| crystal | symmetry | case | method | remark | result |
|---|---|---|---|---|---|
| a free-standing (110) film of 8 cation layers cut from monoclinic (P21/c) HfO2 | - | with 1 H2O taken up on each face per 38 Å² cell | PBEsol on r²SCAN+rVV10 geometries | not checked against measurements; sensitive to the arrangement of H | absolute difference in E_vac between the top and bottom surfaces 0.00 eV |
| a-SiO₂ (4.1 OH/nm²) | - | C atom (bonded to 3 H and Al; one of 2 alike) of intact adsorbed AlMe2Cl, coverage 0.69 per nm² | r²SCAN on r²SCAN+rVV10 geometries | one small patch, and a learned potential made the glass; the surface is metastable, as it has a lower form | Q_Bader of C (ground state) -0.74 e; q_Bader(C) with the core hole (hole charge included) -1.38 e; change in adsorbate Bader electron population from the ground state to the core-hole state (overestimates electron transfer) 0.06; spread of initial-state C 1s binding-energy shifts over like sites (maximum minus minimum) 0.11 eV |
| m-Hf₀.₅Zr₀.₅O₂ (P21/c) | - | clamped to the polar phase's (011) plane at +2% biaxial strain, in its own lowest orientation, one quasi-random Hf16Zr16O64 cell | r²SCAN+rVV10 | - | Z*(Hf), mean 5.21 e; Z*(Zr), mean 5.28 e; Z*(O), mean -2.62 e |
| bare Pt(111) versus methylated amorphous SiO₂ (SiOCH model) with 2.8 Si-CH₃ per nm² and 1.4 OH per nm² | - | initial uptake of tricarbonyl(2,3-dimethylbutadiene)ruthenium with no inhibitor, precursor at 10 Pa | transition-state theory on r²SCAN+rVV10 (no better than guessing on published processes) | this method missed its lab check on sticking probabilities; first steps on ideal surfaces, not a film's selectivity; one patch of a glass that a learned potential made; the slab may have a lower form; this approach missed its lab check on selectivity; uptake on Pt(111) may be too high; uptake on SiOCH may be too low | log10 of the uptake rate ratio of Pt(111) to SiOCH at 150 °C 13.3 |
| gas-phase dissociative electron attachment e⁻ + SiF2(OiPr) → SiF(OiPr) + F⁻ | - | - | r²SCAN-D4//ωB97X-D3(BJ) | not checked against measurements | thermochemical reaction threshold ΔE(0 K) 1.48 eV |
| (100) face of silicon in the 2×1 reconstruction, with each dimer passivated by one NH₂ and one H and NH₂ confined to one side of the row | - | etch step (*Si)2(*SiH)Si(NH2) + HF(g) + H2O(g) → (*Si)(*SiH)SiF(NH2) + *SiH + H2O(g) (HF breaking the Si-Si back bond, with H2O as the proton's relay), 1.18 nm² cell | r²SCAN+rVV10 | not checked against measurements | co-adsorption energy of the two reactant molecules (negative if bound) -1.33 eV; reaction energy from separated reactants to separated products -0.78 eV; overall reaction energy at the best site identified (reactants and products both separated) -0.95 eV; energy change on forming the adsorbed products from the separated reactants -1.15 eV |
| gaseous ZnMe(NMe2) | - | name: (dimethylamido)(methyl)zinc | B2GP-PLYP-D3(BJ)//ωB97X-D3(BJ) | not checked against measurements; a structure keeps a stray imaginary mode | ionization energy (adiabatic) 7.33 eV |
| β-Si₃N₄ (0001) with surface densities of 6.0 nm⁻² for OH and 6.0 nm⁻² for NH | - | F atom (in HF, which has no bond to the surface; bonded to H; donating an H bond to O) of reacted F2 (split into HF (with H from the slab, with no bond to the surface) and F (on N)), coverage 0.67 per nm² | HSE06 ΔSCF on r²SCAN+rVV10 geometries | not checked against measurements; the surface is metastable, as it has a lower form; other products may be lower | F 1s binding energy shift relative to F bonded to F in gas-phase F₂ -5.07 eV |
| gas-phase dissociation BHMeCl⁺ → BMeCl + H⁺ | - | - | ωB97M-V//ωB97X-D3(BJ) | not checked against measurements | dissociation energy (T = 0 K) 7.29 eV |
| reactant complex of the gas-phase protolysis Al(CH3CH(CH3)O)(CH3)2 + HCOOH → Al(CH3CH(CH3)O)(HCOO)(CH3) + CH4 | - | singlet | ωB97X-D3(BJ) | - | d(H–C) for the bond formed by the reaction 1.95 Å; H-C MBO (bond formed on reaction) 0.12 |
| elemental rhodium | Fm3̄m, cubic | freestanding 0.88-nm-thick (111)-oriented thin film, 4 atomic layers | r²SCAN | its moments are unsure | maximum magnetic moment per atomic site 0.00 μ_B |
| gaseous SiMe(OH)2 | - | name: dihydroxo(methyl)silicon | ωB97M-V//ωB97X-D3(BJ) | not checked against measurements | ionisation energy (vertical) 7.54 eV; ionization energy (adiabatic) 6.18 eV; vertical electron affinity EA_v 0.51 eV; EA_ad 1.14 eV; first VDE of the corresponding monoanion 1.71 eV |